## rhombohedral SbSiTe3 (R-3)
derived from AFQMC on cohesion (with the RPA's size correction) results
electron correlation contribution to the cohesive energy: 2.06 eV/atom

## rock salt LaTe
the RPA on formation and cohesion (on r2SCAN's orbitals) results
ΔEf^RPA: -1.68 eV/atom
experimental value: formation enthalpy = -1.447 eV/atom (298 K, Knudsen effusion mass spectrometry)

## α-Sr3(PO4)2 (R-3m)
r2SCAN meta-GGA results
net spin moment: 0.00 μB per atom

## sulvanite-type Cu3VTe4, (100) surface plane
r2SCAN+rVV10 results
remark: may be polar
specific surface energy: 0.66 J/m²

## In2Si2O7 (C2/m)
AFQMC on cohesion (against r2SCAN+rVV10) results
AFQMC correction to E_coh: -0.10 eV/atom

## rhombohedral K2Sr(SO4)2 (R-3m)
HSE06 hybrid DFT results
calculated minimum direct band gap: 7.92 eV

## monoclinic Na4CuO3 (Cc), start: r²SCAN
G0W0 from r2SCAN results
QP gap Eg from r2SCAN-based G0W0: 2.96 eV
G0W0/r2SCAN lowest spin-allowed direct bandgap: 2.99 eV
spin splitting of the conduction band edge (r2SCAN+G0W0): 0.18 eV
VBM spin splitting from G0W0 with an r2SCAN starting point: 0.13 eV

## rhombohedral VFeCo4Ga2 (R-3m)
r2SCAN meta-GGA results
remark: the magnetic order is undecided
net spin moment: 0.00 μB per atom

## rhombohedral Fe5Ni2 (R-3m), (01-18) surface plane
r2SCAN meta-GGA results
specific surface energy: 2.45 J/m²

## cubic Y4AuGa12 (Im-3m)
r2SCAN meta-GGA results
V/N: 18.9 Å3/atom

## chalcopyrite-type CuPN2
HSE06 hybrid DFT results
calculated energy band gap: 3.33 eV

## tetragonal Mn3Fe3Ga2 (P-4m2), (112) surface plane
r2SCAN meta-GGA results
work function Φ: 4.66 eV

## Na2ZnGeO4 (Pc)
r2SCAN meta-GGA results
rigidity modulus: 30 GPa
modulus of elasticity: 79 GPa

## Co5Al6 (P-3m1)
derived from r2SCAN and from the RPA on formation and cohesion (on r2SCAN's orbitals) results
shift in formation energy E_f on going from DFT to RPA: 0.005 eV/atom

## orthorhombic CoIr5 (Cmmm)
r2SCAN meta-GGA results
V/N: 13.8 Å3/atom

## orthorhombic SiSe (Pnma), (011) surface plane
r2SCAN+rVV10 results
specific surface energy: 0.18 J/m²

## trigonal MnPt2Se6 (P-31m), (0001) surface plane
r2SCAN meta-GGA results
specific surface energy: 0.04 J/m²

## tetragonal NbTe4 (P4/mcc), (100) surface plane
r2SCAN+rVV10 results
work function Φ: 4.86 eV

## tetragonal Fe5B3 (I4/mcm), (110) surface plane
r2SCAN meta-GGA results
specific surface energy: 2.83 J/m²

## tetragonal Rb3Ca2Cl7 (I4/mmm)
r2SCAN meta-GGA results
net spin moment: 0.00 μB per atom

## arsenopyrite-type RuSbTe, (001) surface plane
r2SCAN meta-GGA results
work function Φ: 4.90 eV

## orthorhombic Mn5B6 (Cmmm)
revTPSS results
remark: the magnetic order is undecided
maximum local moment m_max: 1.74 μ_B
μ_0M_s: 0.00 T
Fermi-level spin polarization magnitude: 0.00 %
energetic preference for ferromagnetism over the lowest-lying alternative ordering: -4 meV per magnetic atom

## CoC2PO4NH6 (P-1)
r2SCAN+rVV10 results
bulk modulus B0: 34 GPa

## HfGeO4 (I41/amd)
HSE06 hybrid DFT results
calculated minimum direct band gap: 6.19 eV

## tetragonal YAgHg2F8 (I422)
r2SCAN meta-GGA results
V/N: 14.3 Å3/atom

## orthorhombic Zr3Se4 (Cmmm), (201) surface plane
r2SCAN meta-GGA results
specific surface energy: 0.49 J/m²

## tetragonal Hg3BeSe4 (I-42m), (110) surface plane
r2SCAN+rVV10 results
specific surface energy: 0.38 J/m²

## Ti4AlSi7 (I-4m2), (116) surface
r2SCAN meta-GGA results
specific surface energy: 1.73 J/m²

## rhombohedral TlY(BO3)2 (R-3), (10-17) surface plane
r2SCAN meta-GGA results
remark: perhaps lowered by a distortion
specific surface energy: 0.85 J/m²

## monoclinic P2Cl4 (P2_1/c)
G0W0 from r2SCAN results
calculated minimum direct gap minus fundamental gap from G0W0, excluding exciton binding: 0.00 eV

## Bi3AsTe3 (P21/m)
r2SCAN+rVV10 results
net spin moment: 0.00 μB per atom

## La4Zn2O (I4/mmm)
r2SCAN meta-GGA results
calculated energy band gap: 0.00 eV